Computed values

Al5BP6 (space group Cm) / GFN1-xTB (tight binding) / volume: 19.8 Å³/atom
rhombohedral potassium niobium oxide (space group R3m), uniaxial [11-20] strain of +1% / GGA-PBE (remark: doubtful) / static dielectric constant: 43.3 [experiment: unstrained KNbO3 (Amm2): static permittivity 1000 (component associated with r42)]
Co5Pd (space group R32), uniaxial [1-100] strain of -3% / EAM (force field) / energy relative to the unstrained cell: 5.665 meV/atom / uniaxial stress, positive in tension: -5.500 GPa
V2SnO5 (space group Cmc21) / PBE+U / magnetic moment: 0.00 μB/atom
CoNi2B3 (space group C2/m) / GGA-PBE / density of states within about 0.4 eV of the Fermi level: 0.386 states/eV per atom / energy relative to the Amm2 order: -1.802 meV/atom
Cr3Si-type Nb3Pt, +2% equibiaxial strain in (001), other strain components zero / r²SCAN / mean distance to the nearest neighbour: 2.686 Å / shortest distance from Pt to its first shell of neighbours: 2.902 Å / longest distance from Pt to its first shell of neighbours: 2.945 Å
Na5AgTe3 (space group P-62m) / PET-OMat-S (machine-learned potential) / volume: 33.8 Å³/atom
Pt3Ni2Ge2Si3 (space group Cmmm), at 8 GPa / PBE+D3(BJ) / density of states within about 0.2 eV of the Fermi level: 0.414 states/eV per atom
GeAsSe, sheet / revPBE / electron affinity: 3.62 eV
Fe3Co2Ni (space group P4/mmm) / EAM (force field) (remark: without LO-TO splitting) / highest zone-center phonon: 282 cm-1
AgBiBr4 (space group P2/m), at 1 GPa / PBEsol+D3(BJ) / calculated smallest direct gap: 1.286 eV
ordered W0.5Mo0.5Co3 (space group P-6m2), at 20 GPa / LAK (remark: doubtful) / magnetic moment: 0.49 μB/atom
Ba2TiZrO6 (space group P4/mmm) / GGA-PBEsol / formation energy: -3.29 eV/atom
TaTiRu2 (space group P4/mmm) / LAK / density of states within about 0.2 eV of the Fermi level: 0.601 states/eV per atom / mean Fermi velocity: 3.438 10⁵ m/s
zinc aluminum selenide (space group Aem2) / PET-OMAD-S (machine-learned potential) / energy relative to the I-4 order: 14.33 meV/atom
ordered Cd0.5Zn0.5Te0.875Se0.125 (space group P3m1) / RPBE / electron effective mass: 0.09 m_e